Calculated properties

Within r²SCAN+rVV10//rev-vdW-DF2, atomic hydrogen on Ru(10-15) with a preadsorbed 1,3-CHD coverage of 1.2 nm⁻² (1.69 nm² cell, chd: 1,3-cyclohexadiene) (remark: the same calculation in rev-vdW-DF2 missed its lab check on clean surfaces) is found to have a formation energy (against H2(g)) of -0.75 eV.

Ru on Mg's site in MgZnO2 in Pmc21 (an ordered alloy) was studied in r²SCAN (remark: the spin is unsure), where its local moment on the Ru atom (charge 0, in its PAW sphere) equals 3.14 μB.

Within CCSD(T)//ωB97X-D3(BJ), the gas-phase protolysis Al(CH3CH(CH3)O)(CH3)2 + CH3OH → Al(CH3CH(CH3)O)(CH3O)(CH3) + CH4 is found to have a reaction enthalpy at 298 K of -139.1 kJ/mol.

Within PBEsol, beryllium at the calcium position next to a calcium monovacancy in fluorite CaF<sub>2</sub> (minimum-energy geometry along the jump path) (remark: not checked against measurements) is found to have a lowest principal value of the elastic dipole (positive if it expands the crystal) (charge -2, Fermi level at the valence band top) of 6.0 eV, a middle principal value of the elastic dipole (positive if it expands the crystal) (charge -2, Fermi level at the valence band top) of 7.6 eV and a highest principal value of the elastic dipole (positive if it expands the crystal) (charge -2, Fermi level at the valence band top) of 11.9 eV.

Within r²SCAN, AlN in F-43m, cubic is found to have a Bader charge of Al (on the site beside 4 N) of 2.40 e and a Bader charge of N (on the site beside 4 Al) of -2.40 e.

Within PBEsol, oxygen-deficient Y-doped rutile TiO<sub>2</sub> (2 Ti-site Y and 1 O vacancy in 8 f.u.) (coherent (110) epitaxy on IrO<sub>2</sub>, most stable of the configurations tested, Cm, axes in the ideal rutile setting with a ≤ b) (remark: not checked against measurements; the rutile cell may be better seen as another phase, as it has trigonal-prismatic sites; the rutile cell is partly reconstructed; for one orientation of the dopants; the film keeps a shear from its dopants' order) is found to have a lattice constant a of 4.548 Å, a lattice constant b of 4.825 Å and a lattice constant c of 3.161 Å.

An O atom (bonded to 3 Ga; 3.32 Å from the defect) at an O vacancy (charge 0; the missing O was bonded to 2 In and 2 Ga; nearest metals Ga at 1.0 Å, Ga at 2.2 Å, In at 2.2 Å, In at 2.8 Å and Ga at 3.2 Å) in amorphous In-Ga oxide (In:Ga = 1:5) was studied in HSE06 on r²SCAN geometries (remark: such values missed their lab check; a learned potential made the glass), where its quadrupole coupling C_Q of ¹⁷O equals 6.17 MHz.

Within ωB97X-D3(BJ), gaseous NiCpBr is found to have a dipole moment of 4.11 D.